Simulation summary

crystal, functional, remark, ideal work of separation [J/m2]
Σ55 (756)[11-2] symmetric tilt grain boundary in fcc Ir, RPBE, not checked against measurements, 3.22